First-principles data

Crystal	System	Functional	Remark	Result
NH<sub>3</sub>-facilitated water attack on cluster-modeled MoO<sub>3</sub> (MoO<sub>2</sub>(OH)-OMoO<sub>2</sub>OH) with Mo-O bond rupture in an aqueous medium	reactants plus 3 explicit H2O, etchant conc. 1 M, hydrolysis route	r2SCAN-D4/SMD//B3LYP-D4	this method missed its lab check; the change with temperature is unreliable; the metal has fewer neighbors than in many solids, so may react far more easily than its film; the metal may hold too few waters; ωB97M-V's barriers on metals are below measured ones; forms with a further bridge, which can be much lower, were left out	lg(k/s⁻¹) per bond from Eyring theory at 80 °C and c(etchant) = 1 mol/L 8.0
amorphous InGaZnO4 of low density (4.75 g/cm³)	In atom (bonded to 5 O; 3.77 Å from the defect) at an O vacancy holding two H (charge 0; as two H on metals; the missing O was bonded to 2 In, 1 Ga and 1 Zn; nearest metals In at 2.0 Å, Ga at 2.3 Å, In at 2.5 Å, Zn at 2.5 Å and Zn at 3.4 Å)	r2SCAN	such values missed their lab check, which had only other elements; a learned potential made the glass	¹¹⁵In quadrupolar coupling constant C_Q -150 MHz; EFG asymmetry parameter η 0.57